Formula & Space group & Theory & Result \\
\hline
Ti₄MoC₅ & #12 & r2SCAN & E_f -0.81 eV atom⁻¹ \\
BaSn₃S₄ & #166 & HSE06 & calculated smallest direct gap 0.62 eV \\